Computed values

When CaMn6SiO12 (space group I41/acd) is calculated with r2SCAN+U, the modulus of rigidity (G) is 63 GPa and the E-modulus is 169 GPa. When TaFeSi (space group #62) is calculated with r2SCAN+rVV10, the modulus of rigidity (G) is 116 GPa and the E-modulus is 293 GPa. When Ag₂ZnGeTeS₃ (space group #8) is calculated with DFT (r2SCAN), the modulus of rigidity (G) is 19 GPa and the E-modulus is 50 GPa. When CrPTe₃ (space group #12) is calculated with r2SCAN+rVV10, the modulus of rigidity (G) is 15 GPa and the E-modulus is 39 GPa. When ScAuGe (space group #186) is calculated with DFT (r2SCAN), the modulus of rigidity (G) is 51 GPa and the E-modulus is 132 GPa. When Hg₂ZnSe₃ (space group #44) is calculated with r2SCAN+rVV10, the modulus of rigidity (G) is 17 GPa and the E-modulus is 46 GPa. We ran DFT (r2SCAN) on Li₃Sc₅S₈ (space group #166) and found that its modulus of rigidity (G) is 53 GPa and its E-modulus is 129 GPa. We ran r2SCAN+rVV10 on MgRhP (space group #14) and found that its modulus of rigidity (G) is 57 GPa and its E-modulus is 148 GPa. We ran r2SCAN+rVV10 on 1T-platinum disulphide and found that its modulus of rigidity (G) is 35 GPa and its E-modulus is 86 GPa. When marcasite-type ruthenium diphosphide is calculated with DFT (r2SCAN), the modulus of rigidity (G) is 152 GPa and the E-modulus is 365 GPa. We ran DFT (PBEsol) on Zr2CAs (space group P63/mmc) and found that its modulus of rigidity (G) is 82 GPa and its E-modulus is 214 GPa. When Sc₃PdAl₃Si₂ (space group #189) is calculated with DFT (r2SCAN), the modulus of rigidity (G) is 77 GPa and the E-modulus is 190 GPa. We ran DFT (r2SCAN) on Ti₃AlC₄ (space group #221) and found that its modulus of rigidity (G) is 155 GPa and its E-modulus is 384 GPa. When Tl2Cu2SnTe4 (space group Fmm2) is calculated with r2SCAN+rVV10, the modulus of rigidity (G) is 18 GPa and the E-modulus is 45 GPa. We ran DFT (r2SCAN) on Mn₃Al₄ (space group #71) and found that its modulus of rigidity (G) is 65 GPa and its E-modulus is 150 GPa. When MgHgSe2 (space group Pmn21) is calculated with DFT (r2SCAN), the modulus of rigidity (G) is 15 GPa and the E-modulus is 42 GPa.